Computed values

Calculations on SiGeBi2Te6 (space group P31m) with rev-vdW-DF2 yield an E_f of -0.16 eV/atom. Calculations on Ga8S8Te3Se (space group Pmm2) with PBEsol+D3(BJ) (remark: doubtful: it includes the strain energy of another functional's geometry) yield an E_f of -0.68 eV/atom.